transition-state theory on rev-vdW-DF2//r2SCAN+rVV10 predicts that the reaction Mo(MeCp)(CO)2(NO) → O* + C8H7MoNO2* (Mo(MeCp)(CO)2(NO) = dicarbonyl(methylcyclopentadienyl)(nitrosyl)molybdenum) at a full inhibitor layer of butanethiol (bound by BuSH → C4H9* + S* + ½ H2; 2.7 per nm²), less one molecule per cell, on clean W(110) (10 Pa gas pressure, 1.48 nm² cell) (remark: not checked against measurements; an upper limit; with estimated vibrations) has a log10 of the fraction of impinging molecules that react at 250 °C of 0.0. transition-state theory on rev-vdW-DF2//r2SCAN+rVV10 predicts that the reaction [CH3S]* + MoCl5 → Cl* + [CH3S]MoCl4 at a full inhibitor layer of methanethiol (bound by MeSH → CH3S* + ½ H2; 7.8 per nm²) on clean Mo(110) (10 Pa gas pressure, 1.54 nm² cell) (remark: not checked against measurements; each molecule is taken to wait as the bound ion; from a constrained structure, not a true saddle; with estimated vibrations) has a log10 of the fraction of impinging molecules that react at 400 °C of -5.3. transition-state theory on optB88-vdW//r2SCAN+rVV10 predicts that the reaction [C4H9S]* + MoCl5 → Cl* + [C4H9S]MoCl4 at a full inhibitor layer of butanethiol (bound by BuSH → C4H9S* + ½ H2; 5.6 per nm²), less one molecule per cell, on bare TiN(100) (1.78 nm² cell, gas at 10 Pa) (remark: not checked against measurements; from a constrained structure, not a true saddle; the reference layer relaxed to a lower form; the top may be a constrained point on the way into the layer; with estimated vibrations) has a log10 of the fraction of impinging molecules that react at 400 °C of -3.3. transition-state theory with Eckart tunneling on ωB97M-V//ωB97X-D3(BJ) gives gas-phase silyl group transfer between Hf(CH3O)4 and SiH4 producing Hf(CH3O)3(SiH3) and CH3OH (remark: not checked against measurements) a log10 of the reaction efficiency k/k_coll at 100 °C in the high-pressure limit of -24.4, a log10 of the reaction efficiency k/k_coll at 200 °C in the high-pressure limit of -19.7, a log10 of the reaction efficiency k/k_coll at 300 °C in the high-pressure limit of -16.7 and a log10 of the reaction efficiency k/k_coll at 400 °C in the high-pressure limit of -14.5. transition-state theory with Eckart tunneling on ωB97M-V//ωB97X-D3(BJ) predicts that the gas-phase reaction MoCl5 + B(OH)(OSiH3)2 → Mo(OB(OSiH3)2)Cl4 + HCl (second reactant: a molecular model of boron's hydroxyl; surface modeled: silica) (remark: not checked against measurements) has a log10 of the reaction efficiency k/k_coll at 100 °C in the high-pressure limit of -9.8, a log10 of the reaction efficiency k/k_coll at 200 °C in the high-pressure limit of -9.1, a log10 of the reaction efficiency k/k_coll at 300 °C in the high-pressure limit of -8.7 and a log10 of the reaction efficiency k/k_coll at 400 °C in the high-pressure limit of -8.4. transition-state theory on optB88-vdW//r2SCAN+rVV10 gives the reaction OH* + OctPO3H2 → C8H18O3P* + H2O (OctPO3H2 = octylphosphonic acid) on amorphous Al2O3 with 7.2 OH per nm² (2.22 nm² cell, gas at 10 Pa) (remark: r2SCAN+rVV10 missed its lab check on sticking probabilities; no saddle was found; one patch of a glass that a learned potential made; the path is probably at a poor site; the slab has a lower form; with estimated vibrations) a log10 of the fraction of impinging molecules that react at 250 °C of 0.0. transition-state theory with Eckart tunneling on ωB97M-V//ωB97X-D3(BJ) predicts that gas-phase silyl group transfer between TaI5 and SiH4 producing Ta(SiH3)I4 and HI (remark: not checked against measurements) has a log10 of the reaction efficiency k/k_coll at 100 °C in the high-pressure limit of -19.2, a log10 of the reaction efficiency k/k_coll at 200 °C in the high-pressure limit of -16.0, a log10 of the reaction efficiency k/k_coll at 300 °C in the high-pressure limit of -13.9 and a log10 of the reaction efficiency k/k_coll at 400 °C in the high-pressure limit of -12.3. transition-state theory on optB88-vdW//r2SCAN+rVV10 predicts that the reaction O-[C4H12NSi]* + HfCp(OMe)3 → O-Hf(C5H5)(OMe)2* + [C4H12NSi]OMe (HfCp(OMe)3 = (cyclopentadienyl)trimethoxohafnium) at a full inhibitor layer of bis(dimethylamino)dimethylsilane (bound by SiMe2(NMe2)2 + H* → SiC4H12N* + C2H7N; 1.7 per nm²) on amorphous HfO2 with 6.7 OH/nm² (10 Pa gas pressure, 1.19 nm² cell) (remark: not checked against measurements; no saddle was found; one patch of a glass that a learned potential made; the products lie above the transition state; with estimated vibrations) has a log10 of the fraction of impinging molecules that react at 250 °C of -9.8. transition-state theory on optB88-vdW//r2SCAN+rVV10 predicts that the reaction O-H* + Zr(NMe2)4 → O-Zr(NMe2)3* + HNMe2 (Zr(NMe2)4 = tetrakis(dimethylamido)zirconium) at a full inhibitor layer of (dimethylamino)trimethylsilane (bound by SiMe3(NMe2) + H* → SiC3H9* + C2H7N; 3.0 per nm²) on hydroxylated m-ZrO2(-111), bridging OH coverage 4.5 nm⁻² (10 Pa gas pressure, 1.33 nm² cell) (remark: not checked against measurements; a higher saddle may lie on the way; no saddle was found; the products lie above the transition state; with estimated vibrations) has a log10 of the fraction of impinging molecules that react at 250 °C of -38.8. transition-state theory on rev-vdW-DF2//r2SCAN+rVV10 gives the reaction Ru(PhEt)(Et-chd) → Ru(PhEt)* + Et-chd (Ru(PhEt)(Et-chd) = (1-ethyl-1,4-cyclohexadiene)(ethylbenzene)ruthenium) at a full inhibitor layer of acetic acid (bound by AcOH + OH* → C2H3O2* + H2O; 3.4 per nm²), less one molecule per cell, on amorphous SiO2 with 4.1 OH per nm² (1.45 nm² cell, gas at 10 Pa) (remark: not checked against measurements; from a constrained structure, not a true saddle; one patch of a glass that a learned potential made; the constraint may raise the top; the slab has a lower form; the true top may be higher; with estimated vibrations) a log10 of the fraction of impinging molecules that react at 250 °C of -25.2. transition-state theory with Eckart tunneling on ωB97M-V//ωB97X-D3(BJ) gives the gas-phase protolysis Ru(EtCp)(dmpd) + CH3OH → Ru(CH3O)(EtCp) + Hdmpd (Hdmpd: 2,4-dimethyl-1,3-pentadiene, dmpd: 2,4-dimethylpentadienyl) (remark: this method missed its lab check on rates) a log10 of the reaction efficiency k/k_coll at 100 °C in the high-pressure limit of -20.9, a log10 of the reaction efficiency k/k_coll at 200 °C in the high-pressure limit of -16.0, a log10 of the reaction efficiency k/k_coll at 300 °C in the high-pressure limit of -13.7 and a log10 of the reaction efficiency k/k_coll at 400 °C in the high-pressure limit of -12.5. transition-state theory on HSE06-D3(BJ)//r2SCAN+rVV10 predicts that the reaction [C5H7O2]* + Ru(cymene)(chd) → [C5H7O2]Ru(cymene)* + chd (Ru(cymene)(chd) = (1,3-cyclohexadiene)(p-cymene)ruthenium) at a full inhibitor layer of acetylacetone (enol) (bound by Hacac + NH2* → C5H7O2* + NH3; 3.4 per nm²), less one molecule per cell, on a-Si3N4 with 4.3 NH2/nm² and 4.3 NH/nm² (10 Pa gas pressure, 1.16 nm² cell) (remark: not checked against measurements; from a constrained structure, not a true saddle; its edge-sharing tetrahedra may be unusually reactive; one patch of a glass that a learned potential made; the products lie above the transition state; the slab has a lower form; with estimated vibrations) has a log10 of the fraction of impinging molecules that react at 250 °C of -26.0.